Calculated properties

Task: estimate the r2SCAN result for a cobalt substitutional on gallium (Co_Ga) in beta-Ga2O3 (on the Ga site with 6 O neighbours at a mean 2.00 Å, net spin 0 μB at charge 0 and 1 μB at charge -1, in a metastable form at charge -1) (remark: the spin is unsure; a lower electronic state was found; a real capture probably passes through an excited state; from an extrapolated curve; such barriers missed their lab check, and real ones can be far lower).
Answer: Marcus-theory energy barrier to electron capture, initial charge 0 0.22 eV

Q: What does HSE06 give for an indium–sulfur defect pair (In_Si–S_Si) in Si (net spin 0 μB at charge +1 and 1 μB at charge 0) (remark: such barriers missed their lab check, and real ones can be far lower)?
A: The Marcus-theory energy barrier to electron capture, initial charge +1 is 0.10 eV.

Task: estimate the r2SCAN result for a zinc–vacancy defect pair (Zn_Ga–V_Ga) in InGaZnO4 in P2/m (with its cations ordered, net spin 3 μB at charge +1 and 2 μB at charge 0, in a metastable form at charge +1) (remark: the same atoms are lower as another defect; one charge would lose its carrier to a band; one vibration describes it poorly; from an extrapolated curve; such barriers missed their lab check, and real ones can be far lower).
Answer: Marcus-theory energy barrier to electron capture, initial charge +1 1.40 eV, classical hole-capture energy barrier from the crossing of the configuration-coordinate curves, initial charge 0 0.11 eV and non-radiative hole-capture barrier by Marcus theory, starting from charge state 0 0.10 eV

Q: What does DD-r²SCAN give for a magnesium–hydrogen defect pair (Mg_Al–H_i) in α-Al2O3 in R-3c (net spin 0 μB at charge 0 and 1 μB at charge -1, in a metastable form at charge 0) (remark: one charge is never the lowest (negative U); other motions may carry the capture; one vibration describes it poorly; from an extrapolated curve; such barriers missed their lab check, and real ones can be far lower)?
A: The non-radiative hole-capture barrier by Marcus theory, starting from charge state -1 is 0.41 eV.

Task: estimate the HSE06 result for a zinc substitutional on silicon (Zn_Si) in 3C-SiC (net spin 2 μB at charge 0 and 1 μB at charge -1) (remark: the carrier changes its orbital on the way; such barriers missed their lab check, and real ones can be far lower).
Answer: Marcus-theory energy barrier to electron capture, initial charge 0 1.03 eV and non-radiative hole-capture barrier by Marcus theory, starting from charge state -1 0.20 eV

Q: What does DD-r²SCAN give for a boron monovacancy (V_B) in c-BN (net spin 3 μB at charge 0 and 2 μB at charge -1) (remark: such barriers missed their lab check, and real ones can be far lower)?
A: The non-radiative hole-capture barrier by Marcus theory, starting from charge state -1 is 1.96 eV.

Task: estimate the HISS result for a carbon–phosphorus defect pair (C_O–P_Si) in alpha-quartz SiO2 in P3221 (net spin 2 μB at charge +1 and 1 μB at charge 0) (remark: such barriers missed their lab check, and real ones can be far lower).
Answer: Marcus-theory energy barrier to electron capture, initial charge +1 2.25 eV, classical hole-capture energy barrier from the crossing of the configuration-coordinate curves, initial charge 0 1.42 eV and non-radiative hole-capture barrier by Marcus theory, starting from charge state 0 1.24 eV

Q: What does DD-r²SCAN give for a tin–vacancy defect pair (Sn_Ga–V_Ga) in GaAs (net spin 2 μB at charge 0 and 1 μB at charge -1) (remark: the carrier changes its orbital on the way; such barriers missed their lab check, and real ones can be far lower)?
A: The Marcus-theory energy barrier to electron capture, initial charge 0 is 1.61 eV and the non-radiative hole-capture barrier by Marcus theory, starting from charge state -1 is 0.09 eV.